Computed values

Task: estimate the RPBE on r2SCAN geometries result for Ag on Nb's site in NbN (space group P-6m2) (remark: not checked against measurements).
Answer: solution energy (against bulk Ag and bulk Nb) 4.77 eV